{"compound": "hexagonal Ba2CuLiP2 (11-20)", "space_group": "P-6m2", "system": "10.7 Å thick film", "method": "SevenNet-l3i5 (machine-learned potential)", "surface energy [J/m²]": 0.60}
{"compound": "tetragonal AsNi2PPdRh", "space_group": "P4mm", "method": "PET-OMat-S (machine-learned potential)", "elastic constant C44 [GPa]": 33.87, "energy of mixing from Rh2Ni2AsP and Pd2Ni2AsP in the P4mm structure [meV/atom]": 1.893, "Poisson's ratio (Hill average)": 0.397}
{"compound": "ScPdSi", "space_group": "Pnma", "system": "(001) surface, 14.9 Å film", "method": "HSE06", "work function [eV]": 3.36}
{"compound": "L12 Rh3Ta", "system": "Al-for-Rh substitution, with 16.7% aluminum", "method": "HSEsol", "density of states within about 0.4 eV of the Fermi level [states/eV per atom]": 0.327}